Q: What does r2SCAN give for an O atom (bonded to 3 In and 1 Ga at 1.92 to 2.47 Å) in low-density a-InGaZnO4 model with ρ = 5.24 g·cm⁻³ (non-defective cell, melt-quench realization 6) (remark: such values missed their lab check; a learned potential made the glass)?
A: The NQCC C_Q for ¹⁷O is 3.75 MHz and the EFG asymmetry parameter η is 0.60.